First-principles data

According to r2SCAN+DMFT at 600 K with a fixed double counting, VFe3Al2 in #164 (double counting: fixed, bands: r2scan, kelvin: 600) (remark: with mostly assumed scattering) has a paramagnet's electronic thermal conductivity at 600 K by DMFT of 9.2 W/(m K).
At the DFT-r2SCAN level, the (100) surface of Y2Os3B5 in C2 shows a work function of 3.29 eV.